Formula & Case & Functional & Result \\
\hline
intermediate in the aqueous oxidation of the Si-Ge bond of Si(OSiH3)3-GeH3 (a cluster model of SiGe under its native oxide) by HO2⁻ & 3 further explicit waters, etchant at 1 mol/L, multistep oxidation; at this point: adduct & B3LYP-D4/C-PCM & Si-Ge distance (bond to the leaving group) 2.421 Å \\
first transition state in the aqueous oxidation of the Si-Ge bond of SiF3-GeH3 (a cluster model of SiGe) by peracetic acid & 3 further explicit waters, etchant at 1 mol/L, multistep oxidation; at this point: Si-O forms and H transfer & B3LYP-D4/C-PCM & Si-Ge distance (bond to the leaving group) 2.381 Å; magnitude of the imaginary frequency 296 cm-1; Si-O distance (forming bond) 2.092 Å; angle between the forming bond and the bond to the leaving group 87 degrees \\
the intermediate in the aqueous oxidation of the Si-Ge bond of Si(SiH3)2(OH)-GeH3 (a cluster model of SiGe) by peracetic acid & 3 further explicit waters, etchant at 1 mol/L, multistep oxidation; at this point: adduct & B3LYP-D4/C-PCM & Si-Ge distance (bond to the leaving group) 2.521 Å \\
the intermediate in the aqueous cleavage of the Si-Ge bond of SiH2(GeH3)-GeH3 (a cluster model of SiGe) by HCl & 3 further explicit waters, etchant at 1 mol/L, its parts already together, direct path with no adduct; at this point: with the bond broken and a new group on the center & B3LYP-D4/C-PCM & Si-Ge distance (bond to the leaving group) 3.773 Å; Si-Cl distance (new bond) 2.131 Å; angle between the new bond and the bond to the leaving group 161 degrees \\